Simulation summary

Calculations on SrZrO₃ (perovskite, 8 f.u.) with 1 Al-for-Zr and 1 Nb-for-Zr substitutions (lowest-energy config. found, stress = 0, SG P1̄, pseudocubic a ≤ b ≤ c) with r²SCAN+rVV10 (remark: not checked against measurements) yield a lattice constant a of 4.046 Å, a unit-cell dimension b of 4.047 Å, a unit cell parameter c of 4.055 Å, a V per formula unit of 66.40 Å^3, a mean interoctahedral B–X–B bond angle of 160.8 deg and a largest cell-angle deviation Δθ_max from 90° of 0.1 deg.